Calculated properties

gas-phase dissociative ionization e⁻ + RuH(hfac)(CO)2 → Ru(hfac)(CO)2 + H⁺ + 2 e⁻, hfac: hexafluoroacetylacetonato | PBE0-D3(BJ)//ωB97X-D3(BJ) (remark: not checked against measurements) | thermochemical threshold energy at 0 K: 16.36 eV
the gas-phase dissociative electron attachment e⁻ + Mn(CF3)(CO)4 → Mn(CO)4⁻ + CF3 | PBE0-D3(BJ)//ωB97X-D3(BJ) (remark: not checked against measurements; the double hybrid and the other functionals disagree) | thermochemical threshold energy at 0 K: 0.29 eV
the gas-phase dissociative electron attachment e⁻ + Zr(vinyl)(NMe2)3 → Zr(vinyl)(NMe2)2 + NMe2⁻ | r²SCAN-D4//ωB97X-D3(BJ) (remark: not checked against measurements) | thermochemical threshold energy at 0 K: 3.10 eV
gas-phase ion-pair formation e⁻ + Y(NH2)(NEtMe)2 → Y(NEtMe)2⁺ (rearranged) + NH2⁻ + e⁻ | PBE0-D3(BJ)//ωB97X-D3(BJ) (remark: not checked against measurements) | thermochemical threshold energy at 0 K: 8.31 eV
gas-phase dissociative electron attachment e⁻ + Pt(MeCp)Me2(NH2) → Pt(MeCp)Me(NH2)⁻ + CH3 | PBE0-D3(BJ)//ωB97X-D3(BJ) (remark: not checked against measurements) | thermochemical threshold energy at 0 K: 0.52 eV
gas-phase ion-pair formation e⁻ + Mo(NMe2)3 → Mo(NMe2)2⁻ + NMe2⁺ (rearranged) + e⁻ | r²SCAN-D4//ωB97X-D3(BJ) (remark: not checked against measurements) | thermochemical threshold energy at 0 K: 8.69 eV
the gas-phase dissociative ionization e⁻ + SbPhCl2 → SbCl2 + Ph⁺ + 2 e⁻ | CCSD(T)//ωB97X-D3(BJ) (remark: not checked against measurements) | thermochemical threshold energy at 0 K: 11.21 eV
gas-phase dissociative ionization e⁻ + WO(NMe2) → WO + NMe2⁺ (rearranged) + 2 e⁻ | B2GP-PLYP-D3(BJ)//ωB97X-D3(BJ) (remark: not checked against measurements; a ground state's spin is unsure) | thermochemical threshold energy at 0 K: 9.33 eV
gas-phase ion-pair formation e⁻ + W(CO)5(NMe3) → W(CO)5⁻ + NMe3⁺ + e⁻ | ωB97M-V//ωB97X-D3(BJ) (remark: not checked against measurements) | thermochemical threshold energy at 0 K: 7.20 eV
dissociative electron ionisation of an isolated WCl5(NiPr2) molecule into WCl4(NiPr2)⁺, atomic chlorine and 2 outgoing electrons | r²SCAN-D4//ωB97X-D3(BJ) (remark: not checked against measurements) | thermochemical threshold energy at 0 K: 9.42 eV
dissociative electron ionisation of an isolated AsH2(NiPr2) molecule into AsH(NiPr2)⁺, atomic hydrogen and 2 outgoing electrons | PBE0-D3(BJ)//ωB97X-D3(BJ) (remark: not checked against measurements) | thermochemical threshold energy at 0 K: 9.13 eV
gas-phase electron-impact dissociative ionization Fe(CO)3(PF3) + e⁻ → PF3⁺ + Fe(CO)3 + 2e⁻ | PBE0-D3(BJ)//ωB97X-D3(BJ) (remark: not checked against measurements; a ground state's spin is unsure) | thermochemical threshold energy at 0 K: 12.56 eV
gas-phase dissociative ionization e⁻ + Te(NH2)(OtBu) → Te(OtBu) + NH2⁺ + 2 e⁻ | ωB97M-V//ωB97X-D3(BJ) (remark: not checked against measurements) | thermochemical threshold energy at 0 K: 13.50 eV
electron-impact ion-pair formation from gas-phase Cr(C2H4)(CO)4 producing Cr(CO)4⁻ and C2H4⁺ | r²SCAN-D4//ωB97X-D3(BJ) (remark: not checked against measurements) | thermochemical threshold energy at 0 K: 9.66 eV
gas-phase dissociative electron attachment e⁻ + AlCl2(OPh) → AlCl2 + OPh⁻ | CCSD(T)//ωB97X-D3(BJ) (remark: not checked against measurements) | thermochemical threshold energy at 0 K: 1.94 eV
gas-phase dissociative electron attachment e⁻ + Mg(OH)(hfac) → Mg(hfac) + OH⁻, hfac: hexafluoroacetylacetonato | ωB97M-V//ωB97X-D3(BJ) (remark: not checked against measurements) | thermochemical threshold energy at 0 K: 3.18 eV
gas-phase dissociative electron attachment e⁻ + NbF5(NCMe) → NbF4(NCMe)⁻ (rearranged) + F, NCMe: acetonitrile | ωB97M-V//ωB97X-D3(BJ) (remark: not checked against measurements) | thermochemical threshold energy at 0 K: 3.12 eV
the gas-phase dissociative electron attachment e⁻ + SbMe2(NiPr2) → SbMe2⁻ + NiPr2 | ωB97M-V//ωB97X-D3(BJ) (remark: not checked against measurements) | thermochemical threshold energy at 0 K: 1.35 eV
gas-phase ion-pair formation e⁻ + HfF3(NMe2) → HfF3⁻ + NMe2⁺ (rearranged) + e⁻ | ωB97M-V//ωB97X-D3(BJ) (remark: not checked against measurements) | thermochemical threshold energy at 0 K: 8.64 eV
gas-phase dissociative ionization e⁻ + Si(NMe2)2(OEt) → Si(NMe2)(OEt) + NMe2⁺ (rearranged) + 2 e⁻ | PBE0-D3(BJ)//ωB97X-D3(BJ) (remark: not checked against measurements) | thermochemical threshold energy at 0 K: 7.79 eV
the gas-phase dissociative ionization e⁻ + MnCp(CO)(N2) → Mn(CO)(N2)⁺ + Cp + 2 e⁻ | B2GP-PLYP-D3(BJ)//ωB97X-D3(BJ) (remark: not checked against measurements; a ground state's spin is unsure; spin-contaminated) | thermochemical threshold energy at 0 K: 9.56 eV
gas-phase dissociative ionization e⁻ + LaH(NEtMe)2 → LaH(NEtMe) + NEtMe⁺ (rearranged) + 2 e⁻ | ωB97M-V//ωB97X-D3(BJ) (remark: not checked against measurements) | thermochemical threshold energy at 0 K: 8.79 eV
the gas-phase dissociative electron attachment e⁻ + TiCl3(Me-amd) → TiCl3⁻ + Me-amd, Me-amd: N,N'-dimethylacetamidinato | PBE0-D3(BJ)//ωB97X-D3(BJ) (remark: not checked against measurements) | thermochemical threshold energy at 0 K: 1.42 eV
the gas-phase dissociative electron attachment e⁻ + Rh(iPr-amd)(C2H4) → Rh(iPr-amd)⁻ + C2H4, iPr-amd: N,N'-diisopropylacetamidinato | ωB97M-V//ωB97X-D3(BJ) (remark: not checked against measurements; a ground state's spin is unsure) | thermochemical threshold energy at 0 K: 1.52 eV
electron-induced loss of a singly charged fluorine cation from gas-phase WF4Cl2 leaving neutral WF3Cl2 and 2 free electrons | CCSD(T)//ωB97X-D3(BJ) (remark: not checked against measurements; some of this molecule's thresholds have a large triples correction) | thermochemical threshold energy at 0 K: 21.67 eV
the gas-phase dissociative electron attachment e⁻ + MnCp(C2Me2)(CO) → MnCp(CO)⁻ + MeC≡CMe, C2Me2: 2-butyne | PBE0-D3(BJ)//ωB97X-D3(BJ) (remark: not checked against measurements; a ground state's spin is unsure) | thermochemical threshold energy at 0 K: 0.43 eV
dissociative electron capture by GeCl3(OSiH3) in the gas phase giving GeCl3 + SiH3O⁻ | CCSD(T)//ωB97X-D3(BJ) (remark: not checked against measurements) | thermochemical threshold energy at 0 K: 1.26 eV
electron-impact ion-pair formation from gas-phase C2F5CH2OH giving rearranged CF3CF2CH2O⁺ and H⁻, parent molecule: 2,2,3,3,3-pentafluoro-1-propanol | CCSD(T)//ωB97X-D3(BJ) (remark: not checked against measurements) | thermochemical threshold energy at 0 K: 11.59 eV
gas-phase dissociative electron attachment e⁻ + SnMe3(iPr) → SnMe2(iPr)⁻ + CH3 | CCSD(T)//ωB97X-D3(BJ) (remark: not checked against measurements) | thermochemical threshold energy at 0 K: 1.29 eV
gas-phase dissociative electron attachment e⁻ + Sn(OEt)4 → Sn(OEt)3 + OEt⁻ | B2GP-PLYP-D3(BJ)//ωB97X-D3(BJ) (remark: not checked against measurements) | thermochemical threshold energy at 0 K: 1.62 eV
the gas-phase dissociative electron attachment e⁻ + Ru(NH2)(hfac)(CO)2 → Ru(NH2)(hfac)(CO)⁻ + CO, hfac: hexafluoroacetylacetonato | B2GP-PLYP-D3(BJ)//ωB97X-D3(BJ) (remark: not checked against measurements) | thermochemical threshold energy at 0 K: -0.82 eV
gas-phase dissociative electron attachment e⁻ + SnCl3(hfac) → SnCl3 + hfac⁻, hfac: hexafluoroacetylacetonato | B2GP-PLYP-D3(BJ)//ωB97X-D3(BJ) (remark: not checked against measurements) | thermochemical threshold energy at 0 K: -0.96 eV